free-standing HfO<sub>2</sub> slab (parent phase: monoclinic P21/c, orientation: (101), cation layers: 3), bare
functional: r2SCAN+rVV10
remark: this method missed its lab check; the film left that phase as it relaxed, and what it became depends on the search
cation interlayer relaxation Δd_1,2 vs. bulk (counted from the surface inward, top and bottom averaged): -34.7 %

tetragonal P42/nmc HfO<sub>2</sub> with Sc and V substituting 3.12% and 3.12% of the cations, respectively, stress-free, one quasi-random Hf30ScVO64 cell
functional: r2SCAN+rVV10
remark: this method missed its lab check
total energy relative to the ferroelectric orthorhombic phase (Pca21): 45.8 meV per formula unit

gaseous VPhCl3, name: trichloro(phenyl)vanadium
functional: ωB97X-D3(BJ)
net atomic charge of vanadium in the Hirshfeld scheme: 0.35 e
Hirshfeld charge on the C6H5 group: 0.02 e
Hirshfeld charge per Cl atom: -0.12 e
unpaired spin population on vanadium from Hirshfeld analysis: 0.97
phenyl ligand spin population (Hirshfeld): -0.02
Hirshfeld ρ<sub>s</sub> per Cl atom: 0.02

AlN (wurtzite), Ca content 8.33% and Hf content 8.33% of cation sites, (0001) film at +2% biaxial strain, one quasi-random Al40Ca4Hf4N48 cell, lowest unconstrained path found for polarization reversal in 48 formula units
functional: r2SCAN
remark: not checked against measurements
barrier height for polarization switching: 61.1 meV per formula unit

β-Ga<sub>2</sub>O<sub>3</sub>, defect pair of an iron-for-gallium substitution and a nitrogen-for-oxygen substitution (FeGa–NO), charge +1, spin 5/2, on the Ga site with 6 O at a mean 2.00 Å and the O site with 3 Ga at a mean 1.87 Å, about Cs symmetry, nucleus: O with 2 Ga at 1.83 to 1.95 Å and 1 Fe at 1.94 Å, 1.94 Å from the atom with the most spin, mean of 2 alike
functional: HSE06
integrated p spin density inside the atomic PAW sphere: 0.114 electrons

MoCp(CO)2(NO) adsorbed on Mo(110) precovered with 9.1 CO per nm², 1.75 nm² cell
functional: rev-vdW-DF2
remark: this method missed its lab check on clean surfaces; an adsorbed state may be short-lived
adsorption energy E<sub>ads</sub> (negative = bound): -5.01 eV

TS for gas-phase protolytic ligand exchange between In(CH<sub>3</sub>)<sub>3</sub> and CH<sub>3</sub>CH(CH<sub>3</sub>)OH forming In(CH<sub>3</sub>CH(CH<sub>3</sub>)O)(CH<sub>3</sub>)<sub>2</sub> with release of CH<sub>4</sub>, singlet path
functional: ωB97X-D3(BJ)
imaginary frequency magnitude: 1351 cm⁻¹
total Hirshfeld charge of the reactant 1 fragment: 0.09 e

fluorinated bixbyite-phase In<sub>2</sub>O<sub>3</sub> (111) surface with 3.4 bridging F per nm², recoil ejection of O from the surface, kick along the outward normal to the O atom, which has 4 O-In bonds to the surface and lies 1.83 Å below the highest atom, 1.78 nm² cell at 0 K, one trajectory after a recoil of 8.18 eV
functional: r2SCAN molecular dynamics
local magnetic moment in the atomic spheres of the O at 5.48 fs: 0.00 Bohr magnetons
local magnetic moment in the atomic spheres of the O at 11.25 fs: 0.00 Bohr magnetons
local magnetic moment in the atomic spheres of the O at 16.58 fs: 0.00 Bohr magnetons
local magnetic moment in the atomic spheres of the O at 24.33 fs: 0.54 Bohr magnetons
local magnetic moment in the atomic spheres of the O at 34.35 fs: 1.17 Bohr magnetons
local magnetic moment in the atomic spheres of the O at 46.35 fs: 1.31 Bohr magnetons